Simulation summary

Compound, Theory, Excess of the least direct gap over the band gap by DD-r2SCANH [eV]
vimsite (CaB2O2(OH)4), DD-r²SCANH, 0.17